Simulation summary

When gaseous GeH4 (name: germane) is calculated with CCSD(T)//ωB97X-D3(BJ) (remark: not checked against measurements), the adiabatic IP (cation undergoes rearrangement) is 10.39 eV. We ran PBE0-D3(BJ)//ωB97X-D3(BJ) on gaseous GeCl3(NHtBu) (name: (tert-butylamino)trichlorogermane) (remark: not checked against measurements; the ion is at best metastable) and found that its adiabatic ionization potential is 8.60 eV. When gaseous MnO2 (name: manganese dioxide) is calculated with CCSD(T)//ωB97X-D3(BJ) (remark: not checked against measurements; spin-contaminated; a ground state's spin is unsure), the adiabatic ionization potential is 10.02 eV. We ran ωB97M-V//ωB97X-D3(BJ) on gaseous Sr (name: strontium atom) (remark: not checked against measurements) and found that its adiabatic ionization potential is 5.76 eV. We ran r2SCAN-D4//ωB97X-D3(BJ) on gaseous ZnFI (name: fluoroiodozinc) (remark: not checked against measurements) and found that its adiabatic ionization potential is 10.13 eV and its EA (adiabatic) is 1.26 eV. When gaseous ZrF2Cl2 (name: dichlorodifluorozirconium) is calculated with PBE0-D3(BJ)//ωB97X-D3(BJ) (remark: not checked against measurements), the adiabatic ionization potential is 11.23 eV, the EA_vert is 0.34 eV, the EA (adiabatic) is 1.14 eV and the VDE (anion) is 2.15 eV. We ran CCSD(T)//ωB97X-D3(BJ) on gaseous OPh (name: phenoxyl radical) and found that its adiabatic ionization potential is 8.53 eV and its EA (adiabatic) is 2.28 eV. We ran ωB97M-V//ωB97X-D3(BJ) on gaseous CF3CF2CFCF2CF2CF3 (remark: not checked against measurements) and found that its adiabatic IP (cation undergoes rearrangement) is 9.23 eV. We ran B2GP-PLYP-D3(BJ)//ωB97X-D3(BJ) on gaseous TiCl (name: titanium monochloride) (remark: not checked against measurements) and found that its adiabatic ionization potential is 6.96 eV, its EA_vert is 1.06 eV, its EA (adiabatic) is 1.13 eV and its VDE (anion) is 1.18 eV. We ran ωB97M-V//ωB97X-D3(BJ) on gaseous Rh(SMe2) (name: (dimethyl sulfide)rhodium) (remark: not checked against measurements) and found that its adiabatic ionization potential is 6.17 eV. When gaseous TiF4(OH2) (name: aquatetrafluorotitanium) is calculated with ωB97M-V//ωB97X-D3(BJ) (remark: not checked against measurements; DFT may falsely share the charge between the ion's pieces), the IP_ad (cation is a complex of weakly interacting fragments) is 11.81 eV. When gaseous AlCl(NSi2H6) (name: chloro(disilylamido)aluminium) is calculated with ωB97M-V//ωB97X-D3(BJ) (remark: not checked against measurements), the adiabatic IP (cation undergoes rearrangement) is 6.74 eV.